| Crystal | Symmetry | Case | Theory | Result |
|---|---|---|---|---|
| Y$_{3}$NpPu$_{2}$N$_{6}$ | C2/m, monoclinic | 237Np Mössbauer spectroscopy | r²SCAN | Np isomer shift relative to NpAl$_{2}$ -5 mm/s |
| BaNpMoO$_{6}$ | C2, monoclinic | 237Np Mössbauer spectroscopy | r²SCAN | Np isomer shift relative to NpAl$_{2}$ -51 mm/s |
| LaNpO$_{4}$(OH)$_{2}$ | P$\bar{1}$, triclinic | 237Np Mössbauer spectroscopy | r²SCAN | Np isomer shift relative to NpAl$_{2}$ -80 mm/s; quadrupole coupling eQV_zz at the Np site -127.72 mm/s; principal EFG component V$_{zz}$ at the Np site -65.3 ×10²¹ V/m²; electric field gradient asymmetry η at the neptunium nucleus 0.37 |
| KPdNpSe$_{3}$ | Cmcm, orthorhombic | 237Np Mössbauer spectroscopy | r2SCAN+rVV10 | Np isomer shift relative to NpAl$_{2}$ 3 mm/s |